DFT results

* ordered Sn<sub>0.125</sub>Si<sub>0.875</sub> [P3m1, no. 156]: revTPSS DOS near E<sub>F</sub> (about ±0.2 eV) 0.094 states/eV per atom
* IrGe2 [Pnnm]: r²SCAN DOS near E<sub>F</sub> (about ±0.2 eV) 0.390 states/eV per atom
* LaRu2SiAs [I4mm], at 4 GPa: GGA-PBEsol DOS near E<sub>F</sub> (about ±0.2 eV) 0.442 states/eV per atom
* zinc-blende Sn<sub>0.5</sub>Ge<sub>0.5</sub>: LDA+SOC DOS near E<sub>F</sub> (about ±0.2 eV) 0.061 states/eV per atom
* Sc2HfN [Immm]: HSE03 DOS near E<sub>F</sub> (about ±0.2 eV) 0.573 states/eV per atom, average Fermi velocity 3.330 10⁵ m/s
* MoNNb [P4/nmm, no. 129]: r2SCAN+SOC DOS near E<sub>F</sub> (about ±0.2 eV) 0.291 states/eV per atom
* Ag<sub>5</sub>Sn [R32, no. 155], +3.6% biaxial strain in the (10-10) plane: r2SCAN+D3(BJ)-ATM DOS near E<sub>F</sub> (about ±0.2 eV) 0.245 states/eV per atom, strain energy 18.28 meV per atom, direction-averaged in-plane stress σ<sub>ip</sub> (positive for tension) 4.425 GPa
* Ni<sub>2</sub>PtSi<sub>4</sub> [R-3m, no. 166], at 3 GPa: OFR2 DOS near E<sub>F</sub> (about ±0.2 eV) 0.266 states/eV per atom
* AlGaNi [Amm2, no. 38]: HSE12s (remark: doubtful: the k-mesh, or the interpolation on it, may be too coarse) DOS near E<sub>F</sub> (about ±0.2 eV) 0.311 states/eV per atom
* beta-AuSe [C2/m], +0.5% uniaxial strain along [001]: rev-vdW-DF2 DOS near E<sub>F</sub> (about ±0.2 eV) 0.087 states/eV per atom
* Mn2B [I4/mcm]: LDA DOS near E<sub>F</sub> (about ±0.2 eV) 0.780 states/eV per atom
* NbRu2Ge [Fm-3m], on the lattice of HfRu2Ge: HSE06 DOS near E<sub>F</sub> (about ±0.2 eV) 1.184 states/eV per atom, average Fermi velocity 2.182 10⁵ m/s